{"compound": "rhombohedral Mg2CdZnTe4(11-20) slab", "space_group": "R3m", "system": "9.0-Å-thick slab", "method": "MACE-MPA-0 (machine-learned potential)", "surface energy [J/m²]": 0.2}
{"compound": "tetragonal Nb5In(110) slab", "space_group": "P4/mmm", "system": "4.8-Å-thick slab", "method": "DFT-HSE06", "calculated band gap [eV]": 0.0}
{"compound": "trigonal In2GaSb3", "space_group": "P3m1", "system": "v_Sb⁰ (site 3 of 6), vs. pure elements, 36 atoms/cell", "method": "r²SCAN+rVV10", "remark": "doubtful", "formation energy [eV]": 2.7}
{"compound": "orthorhombic La2NiS", "space_group": "Cmcm", "method": "HISS", "density of states within about 0.2 eV of the Fermi level [states/eV per atom]": 0.517}
{"compound": "Y2Sc3GaN6", "space_group": "C2/m", "system": "(100) surface, 20.6 Å film", "method": "DFT-HSE06", "calculated band gap [eV]": 1.3}
{"compound": "hexagonal HfZrAsP(11-20) slab", "space_group": "P-6m2", "system": "3.7-Å-thick slab", "method": "DFT-PBEsol", "work function [eV]": 4.6}
{"compound": "rhombohedral Ti3Cu2AgS8", "space_group": "R-3m", "method": "HISS+SOC", "density of states within about 0.4 eV of the Fermi level [states/eV per atom]": 0.229, "energy of mixing from Ti3Cu3S8 and Ti3Ag3S8 in the R-3m structure [meV/atom]": 6.013}
{"compound": "Y5Ir4In", "space_group": "P4/mmm", "method": "N12", "remark": "doubtful: it includes the strain energy of another functional's geometry", "formation energy [eV per atom]": -0.7}
{"compound": "hexagonal Pt13Ag3", "space_group": "P-6m2", "system": "Ni_Pt (next to 2 Ag and 10 Pt), 1 out of 26", "method": "DFT-PBEsol", "remark": "doubtful", "net spin moment of the cell [μB]": 1.084}
{"compound": "rhombohedral HfSnPtSe6", "space_group": "R3", "method": "optB88-vdW", "mean electron effective mass [electron masses]": 1.16}
{"compound": "monoclinic ScHf2Zn9(100) slab", "space_group": "C2/m", "system": "12.5-Å-thick slab", "method": "DFT-HSE06", "density of states within about 0.2 eV of the Fermi level [states/eV per atom]": 0.433}
{"compound": "Hg4Se3S", "space_group": "Cm", "method": "DFT-PBEsol", "density [g/cm³]": 7.954, "mean distance to the nearest neighbour [Å]": 2.602, "lattice constant a [Å]": 15.87, "lattice constant b [Å]": 4.293, "lattice constant c [Å]": 7.428, "β of the conventional cell [°]": 117.9}